DFT results

Au (Im-3m) by r²SCAN, with independent particles -> film's extinction coefficient k at 365 nm 1.81, film's refractive index n at 365 nm 1.55
Dy2Y2Ir3 (R-3m) by r²SCAN, with independent particles -> film's extinction coefficient k at 365 nm 1.92, film's refractive index n at 365 nm 2.57
Th6Sn2As (P-62m) by r²SCAN, with independent particles -> film's extinction coefficient k at 365 nm 2.50, film's refractive index n at 365 nm 2.11
Ba3Ge2N2 (P21/m) by r²SCAN+rVV10, with independent particles -> film's extinction coefficient k at 365 nm 1.38, film's refractive index n at 365 nm 2.57
Y6C3Te2 (C2/m) by r²SCAN, with independent particles -> film's extinction coefficient k at 365 nm 1.37, film's refractive index n at 365 nm 2.73
Co3Te8 (R-3) by r²SCAN+rVV10, with independent particles -> film's extinction coefficient k at 365 nm 3.30, film's refractive index n at 365 nm 2.80
SrPd3Bi2 (C2/m) by r²SCAN+rVV10, with independent particles -> film's extinction coefficient k at 365 nm 2.27, film's refractive index n at 365 nm 2.19
RuIrO4 (Cmmm) by r²SCAN, with independent particles -> film's extinction coefficient k at 365 nm 1.08, film's refractive index n at 365 nm 2.65